Calculated properties

MACE-MPA-0 (machine-learned potential) gives Fe_Sn (next to 6 Te) in ZrSnS2Te2 (No. 156) (1 out of 8) (remark: doubtful: it includes the strain energy of another functional's geometry) a ΔE_sub of -0.40 eV. r2SCAN+SOC gives the (001) surface of TaPt (Pmma) (19.9 Å film) an average DOS within approximately ±0.2 eV of the Fermi level of 0.782 states/eV per atom. r²SCAN gives BaRuIrAs2 (I-4m2) a calculated electronic band gap of 0.00 eV. GGA-PBEsol predicts that neutral V_Mo (site 4 of 5) in TaWMo5 (No. 107) (35-atom cell, chemical potentials of the pure elements) has an energy of formation of 3.82 eV. PBEsol+DMFT gives neutral In_i in InCr4NiSe8 (No. 216) (calculated in a cell of 28 atoms) a largest local d moment surviving at long times in the paramagnet of 3.403 μB and a largest instantaneous d-shell magnetic moment of 3.610 μB. HSE predicts that HfVO4 (No. 47) (remark: doubtful: it includes the strain energy of another functional's geometry) has a heat of formation of -3.00 eV atom⁻¹. r²SCAN gives Ta2NbO6 (No. 136) a unit-cell parameter a of 4.945 Å and a lattice parameter c of 8.693 Å. HSE gives a (010)-oriented surface of Ba2Zn2PAsO (No. 8) (d_slab = 10.1 Å) a calculated electronic band gap of 1.66 eV. GGA-PBEsol gives Zr_V in Ta2VFe3 (No. 166) (1 out of 4) a ΔE_sub of 1.53 eV. r²SCAN gives Sc4Pt2AgCu (R-3m) an average DOS within approximately ±0.4 eV of the Fermi level of 0.623 states/eV per atom. vdW-DF-cx gives Sr9LaPd4In2 (No. 1) (close dopant pair) (remark: doubtful: it includes the strain energy of another functional's geometry) a pair interaction energy E_int (negative values indicate attraction) of 0.046 eV. PET-OMat-S (machine-learned potential) gives ordered MgTe0.5S2.5 (No. 15) a volume per atom of 22.7 Å3/atom. GGA-PBEsol gives neutral V_Ge (site 2 of 6) in SnSi6CGe6 (No. 1) (calculated in a cell of 28 atoms) (remark: doubtful: it relaxed to a cell whose proportions differ from the given one's by over 8%) an average DOS within approximately ±0.4 eV of the Fermi level of 0.214 states/eV per atom. DFT-LDA gives neutral Si_i in ordered Sn0.2Si0.8 (No. 8) (supercell of 30 atoms, under tin-rich conditions) (remark: doubtful: it includes the strain energy of another functional's geometry) an energy of formation of 2.42 eV. HSE predicts that Ca3SnO (No. 123) has a calculated electronic band gap of 0.41 eV. r²SCAN predicts that neutral V_Cu in Y3PdCu2 (No. 123) (calculated in a cell of 24 atoms) has an average outward displacement of the defect's nearest neighbors of -0.001 Å and a maximum atomic displacement in the host lattice of 0.044 Å. PBE0 gives MgZnSn3O8 (No. 8) a calculated maximum gap around the Fermi energy of 4.432 eV and a calculated ε(lowest unoccupied) − ε(highest occupied) of 4.432 eV. SOGGA gives neutral V_Ni in Ni3Ga7 (No. 229) (supercell of 40 atoms, under gallium-rich conditions) (remark: doubtful: it includes the strain energy of another functional's geometry) an energy of formation of 0.37 eV. HSE predicts that Ga4B2N4AsP (No. 8) has a G_H of 114.2 GPa, an isotropic Young's modulus in the Voigt–Reuss–Hill (VRH) scheme of 281.9 GPa, an energy relative to the composition-weighted average of Ga2BN2P and Ga2BN2As in their Imm2 forms of 1.700 meV per atom, a Poisson's ratio from the Hill-averaged bulk and shear moduli of 0.234, a hardness (Vickers, empirical estimate) of 17.25 GPa and a longitudinal sound speed in the polycrystalline material of 7.796 km/s. r²SCAN gives TaFe2Pb3O9 (No. 164) an average DOS within approximately ±0.4 eV of the Fermi level of 0.138 states/eV per atom, a spin polarisation near the Fermi level of 52.75 % and a maximum spin magnetic moment on a single atom of 3.751 μB. r²SCAN predicts that Ni_Cu (site 1 of 2) in kesterite-type Cu2ZnSnSe4 (1 out of 8) has a net spin magnetization integrated over the cell of 1.074 μB and a maximum spin magnetic moment on a single atom of 0.892 μB. PET-OMat-S (machine-learned potential) predicts that GdCoPb2Si (Fmm2) has a G_H of 24.15 GPa, an isotropic Young's modulus in the Voigt–Reuss–Hill (VRH) scheme of 65.02 GPa, an energy relative to the composition-weighted average of GdCoSi3 and GdCoPb3 in their I4mm forms of 126.7 meV per atom, a Poisson's ratio from the Hill-averaged bulk and shear moduli of 0.346, a longitudinal sound speed in the polycrystalline material of 3.268 km/s and a speed of sound (shear waves, polycrystal) of 1.584 km/s. optB88-vdW gives neutral V_C in Y8CN3 (No. 166) (48-atom cell, chemical potentials of the pure elements) (remark: doubtful: it includes the strain energy of another functional's geometry) an energy of formation of 2.28 eV. r²SCAN gives CaYCu2Ge2 (No. 164) a unit-cell parameter a of 4.150 Å, a lattice parameter c of 7.992 Å, a ρ of 5.590 g cm⁻³, an avg. NN distance r_NN of 2.636 Å and a minimum atomic pair distance r_min of 2.396 Å. PET-OMAD-S (machine-learned potential) predicts that Ca3IrIn3Ge2 (No. 189) has a K_0 of 64 GPa. MACE-MPA-0 (machine-learned potential) gives HfZr2Ru3Ge2Si (No. 38) a volume per atom of 16.3 Å3/atom. vdW-DF predicts that BaPd2P2 (No. 67) has an average DOS within approximately ±0.4 eV of the Fermi level of 0.520 states/eV per atom. HSE predicts that the (100) surface of Zr3Fe (Cmcm) (6.5 Å film) (remark: doubtful: the cells may be in different spin or electronic states, so their differences needn't come from the stated change) has a WF of 3.27 eV. r²SCAN gives Y5CuGa4 (No. 123) a heat of formation of -0.58 eV atom⁻¹. r2SCAN+D3(BJ) gives a freestanding sheet of α-MgCl2 (number of layers: 4) an electron band mass of 0.36 m₀. DFT-LDA predicts that Rh_Cu in Cu (No. 225) (1 out of 27) (remark: doubtful: it includes the strain energy of another functional's geometry) has a ΔE_sub of 0.02 eV. HSE predicts that neutral Ni_Ir in IrCoNi2Al4 (No. 166) (calculated in a cell of 32 atoms) has an average DOS within approximately ±0.4 eV of the Fermi level of 0.218 states/eV per atom, a spin polarisation near the Fermi level of 9.38 %, a net spin magnetization integrated over the cell of 9.56 μB and a maximum spin magnetic moment on a single atom of 1.571 μB.